Calculated properties

Task: estimate the MEAM (force field) result for the (110) face of Ni2FeMn (space group Pmmm) (t_film = 4.0 Å) (remark: not the ground state).
Answer: specific surface energy 1.86 J m⁻²

Task: estimate the HSE06@PBE result for a 2D slab of AlBr3 (space group C2/m) (layer count 2).
Answer: calculated band-gap energy 5.02 eV

Task: estimate the rev-vdW-DF2 result for germanium incorporated on the aluminum sublattice in AlB3N4 (space group Pm) (substitution level 1/4).
Answer: calculated largest spacing between adjacent energy levels near the Fermi level 1.013 eV and calculated energy separation between the highest filled and lowest empty states 0.128 eV

Task: estimate the PBE+D3(BJ) result for mercury incorporated on the gallium sublattice in GaIn3Se4 (space group P3m1) (substitution level 1/4).
Answer: unit-cell parameter a 3.996 Å, c 16.47 Å, average distance from the impurity site to the 4 nearest atoms 2.717 Å and volume change per atom 0.441 %

Q: What does DFT-PBE give for the (11-20) face of hcp Rh (t_film = 6.8 Å)?
A: The specific surface energy is 2.39 J m⁻².

Q: What does DFT-PBEsol give for the (100) surface of AlB2N2P (space group Imm2) (6.7 Å film)?
A: The nearest-neighbor distance averaged over all atoms is 1.661 Å, the z_max − z_min of the slab's atomic positions is 6.439 Å and the closest atom–atom distance is 1.512 Å.

Q: What does DFT-PBEsol give for AlP (space group R-3m)?
A: The cell volume per atom is 21.0 Å3/atom.

Task: estimate the DFT-r2SCAN result for zinc incorporated on the chromium sublattice in Co3CrNb2 (space group P6_3/mmc) (16.7% Zn doping).
Answer: unit-cell parameter a 4.820 Å, c 7.571 Å, average distance from the impurity site to the 6 nearest atoms 2.429 Å and volume change per atom 0.344 %

Q: What does PET-OMat-S (machine-learned potential) give for MgZn3S2Se2 (space group P3m1)?
A: The cell volume per atom is 22.6 Å3/atom.

Task: estimate the rSCAN result for Zn4Se3S (space group P-43m).
Answer: cell volume per atom 21.7 Å3/atom

Q: What does PBE+D3(BJ) give for BiGaSr3Ba3O2 (space group P-4m2) (remark: doubtful: it includes the strain energy of another functional's geometry)?
A: The formation energy referenced to the P4/mmm phases of Ba6GaBiO2 and Sr6GaBiO2 is 17.81 meV per atom.

Task: estimate the DFT-PBEsol result for the (100) face of Ni5Ba2Ge4 (space group C2/m) (t_film = 10.8 Å) (remark: doubtful).
Answer: density of states within about 0.2 eV of the Fermi energy 0.531 states/eV per atom

Q: What does HSE06@PBE give for the (010) surface of MgCd2SeTe2 (space group Cm) (9.0 Å film)?
A: The calculated band-gap energy is 2.52 eV.

Q: What does MACE-MPA-0+D3(BJ) (machine-learned potential) give for the (11-20) surface of InGaAlAs3 (space group P3m1) (8.1 Å film)?
A: The specific surface energy is 0.73 J m⁻².

Q: What does r2SCAN+D3(BJ)-ATM give for the (001) surface of AlTaO4 (space group C2/m) (6.1 Å film)?
A: The valence band maximum below the vacuum level is 7.14 eV.

Q: What does DFT-PBEsol give for the (100) face of Hg5Se4Te (space group I-4m2) (t_film = 4.4 Å)?
A: The valence band maximum below the vacuum level is 5.16 eV.

Q: What does DFT-PBEsol give for Al2Co (space group P-3m1)?
A: The unit-cell parameter a is 2.761 Å, the c is 6.081 Å, the ρ is 4.671 g/cc, the nearest-neighbor distance averaged over all atoms is 2.434 Å and the closest atom–atom distance is 2.434 Å.

Task: estimate the PBE+U result for CoZnCa2Si4O12 (space group C2).
Answer: cell volume per atom 11.4 Å3/atom

Q: What does DFT-PBEsol give for phosphorus incorporated on the oxygen sublattice (4-fold site) in Zr2TiHfO8 (space group Fmm2) (substitution level 1/16) (remark: doubtful: it relaxed to a cell whose proportions differ from the given one's by over 8%)?
A: The M_tot per cell is 1 Bohr magnetons and the largest local spin magnetic moment μ_spin is 0.319 Bohr magnetons.

Task: estimate the DFT-HSE06 result for the (110) face of GeSe2 (space group I-42d) (t_film = 8.5 Å).
Answer: electron affinity (EA) 4.39 eV

Task: estimate the PBEsol+D3(BJ) result for gallium incorporated on the tin sublattice (next to 4 S and 2 Se) in Sn4S5Se3 (space group R3m) (12.5% Ga doping) (remark: doubtful: the moment doesn't fit the electron count, so bands are partly filled on this k-mesh).
Answer: M_tot per cell 0.779 Bohr magnetons and largest local spin magnetic moment μ_spin 0.181 Bohr magnetons

Q: What does rev-vdW-DF2 give for a 2D slab of Ge2NBr (space group Pmn2_1) (1L)?
A: The electron effective mass is 0.28 m0.

Q: What does DFT-r2SCAN give for the (100) face of AlY2Si2 (space group Immm) (t_film = 8.1 Å)?
A: The calculated band-gap energy is 0.00 eV.

Task: estimate the LDA (VWN) result for the (111) face of fcc Co (t_film = 22.0 Å).
Answer: net magnetic moment μ 1.59 μB per atom